Simulation summary

Within GGA-PBEsol, tetragonal AuAl (P4/nmm) is found to have an average DOS within approximately ±0.2 eV of the Fermi level of 0.278 states/eV per atom and a ⟨v$_{F}$⟩ of 8.031 10⁵ m/s.

Within GGA-PBEsol, a Ga substitutional on Sn (Ga$_{Sn}$) (next to 3 In, 4 Ni and 2 Rh) in orthorhombic RhNi$_{5}$In$_{3}$Sn$_{3}$ (Pmm2) (sublattice concentration 1/6) is found to have a substitution energy E$_{sub}$ of -0.07 eV.

Within r²SCAN, the (001) surface of ScZr2Bi (Cmcm) (8.5 Å film) is found to have a specific surface energy of 1.42 J/m2.

Within r²SCAN, a (110)-oriented tetragonal ZrAg$_{4}$ surface (I4/m) (d$_{slab}$ = 13.9 Å) is found to have a mean nearest-neighbour distance of 2.890 Å, a z$_{max}$ − z$_{min}$ of the slab's atomic positions of 13.01 Å and a closest atom–atom distance of 2.872 Å.